Hf5CN4 (No. 12), (100) facet, 4.6 Å film; r2SCAN; mean distance to the nearest neighbour 2.079 Å; distance between the film's outermost nuclei 3.299 Å; shortest distance between two atoms 2.026 Å